Simulation summary

Formula  Space group  System  Functional  Remark  Formation energy [eV]
tetragonal As3Cd2Na5  I4/mmm  neutral Na self-interstitial (Na_i), 30-atom supercell, referenced to the pure elements  DFT (PBEsol)  -  0.39
CdSn2Te3  P-3m1  neutral Te-on-Cd antisite, 24-atom cell, from the pure elements  DFT (PBE)  doubtful  1.21
AsGe5P5Si  -  neutral P vacancy (V_P) (site 2 of 5) in a sheet, 36-atom supercell, referenced to the pure elements  DFT (PBEsol)  doubtful: it includes the strain energy of another functional's geometry  2.54
orthorhombic Ag2O2Pd  Immm  neutral Ag-on-Pd antisite (Ag_Pd), 35-atom supercell, referenced to the pure elements  PET-OMAD-S (machine-learned potential)  -  0.53
orthorhombic MgO4Sn3  Pmm2  neutral Sn vacancy (V_Sn) (site 1 of 2), 32-atom supercell, referenced to the pure elements  r2SCAN+D3(BJ)  -  3.02
cubic K2NbO6Ta  Fm-3m  neutral K self-interstitial (K_i), 30-atom supercell, referenced to the pure elements  MACE-MPA-0 (machine-learned potential)  -  4.60
HfZr2N3  P-3m1  neutral N vacancy (next to 3 Hf and 3 Zr), 24-atom cell, from the pure elements  AM05  doubtful: it includes the strain energy of another functional's geometry  3.84
hexagonal Ge3Sn  P63mc  neutral Sn vacancy (V_Sn), supercell of 32 atoms, under tin-rich conditions  DFT (r2SCAN)  doubtful: it includes the strain energy of another functional's geometry  2.52
zirconium pentatelluride  -  neutral Te vacancy (V_Te) (next to 1 Te and 2 Zr) in a sheet, supercell of 36 atoms, under zirconium-rich conditions  DFT (r2SCAN)  doubtful: it includes the strain energy of another functional's geometry  0.11
trigonal BBi2Ga  P3m1  neutral B vacancy (V_B), 36-atom supercell, referenced to the pure elements  DFT (PBE)  -  -2.39
tetragonal AsGa4P2Sb  I-4  neutral Sb vacancy (V_Sb), 32-atom supercell, referenced to the pure elements  MACE-MPA-0 (machine-learned potential)  -  2.49
alpha-hafnium metal  -  neutral H interstitial defect (H_i), 36-atom supercell, referenced to the pure elements  vdW-DF-cx  doubtful: it includes the strain energy of another functional's geometry  -0.44
monoclinic GeSi7  Pm  neutral Ge vacancy (V_Ge), supercell of 32 atoms, under germanium-rich conditions  DFT (PBEsol)  doubtful  3.32
hexagonal SeTeW  P-6m2  neutral W-on-Te antisite (W_Te), -0.5% biaxial (0001) strain, 24-atom supercell, elemental reference states  rev-vdW-DF2  doubtful  4.21
trigonal MoSSe7W3  P3m1  neutral Mo self-interstitial (Mo_i), 36-atom supercell, referenced to the pure elements  rev-vdW-DF2  -  3.67
tetragonal CuPSiZr  P4/nmm  neutral H interstitial defect (H_i), 32-atom supercell, referenced to the pure elements  DFT (PBE)  doubtful: it includes the strain energy of another functional's geometry  1.00
trigonal CoFeNi  P3m1  neutral Co-on-Fe antisite (Co_Fe), 27-atom supercell, referenced to the pure elements  DFT (PBE)  -  -0.14
rhombohedral C4NbZr3  R-3m  neutral Nb-on-Zr antisite (Nb_Zr) (site 2 of 2), 32-atom supercell, referenced to the pure elements  r2SCAN+rVV10  doubtful: it includes the strain energy of another functional's geometry  0.62
monoclinic Mo4S3Se4Te  Pm  neutral Mo vacancy (V_Mo) (next to 3 S, 1 Se and 2 Te), 24-atom supercell, referenced to the pure elements  DFT-LDA  doubtful: it includes the strain energy of another functional's geometry  4.53
cubic indium mononitride  F-43m  neutral In self-interstitial (In_i), supercell of 32 atoms, under indium-rich conditions  SCAN  doubtful: it includes the strain energy of another functional's geometry  6.65
SeS2  C2  neutral S-on-Se antisite, 24-atom cell, Se-rich  PET-OMat-S+D3(BJ) (machine-learned potential)  -  -0.05
LaCuSb2  P4/nmm  neutral Cu-on-Sb antisite (4-fold site), 32-atom cell, from the pure elements  DFT (PBEsol)  -  2.08
trigonal Al3Ga2InN6  P3m1  neutral Ga-on-Al antisite (Ga_Al) (site 1 of 3), 36-atom supercell, referenced to the pure elements  PBE+D3(BJ)  doubtful: it includes the strain energy of another functional's geometry  1.73
monoclinic Hf4SSe6Te  Pm  neutral Se vacancy (V_Se) (site 1 of 6), 24-atom supercell, referenced to the pure elements  PET-OMat-S+D3(BJ) (machine-learned potential)  -  3.66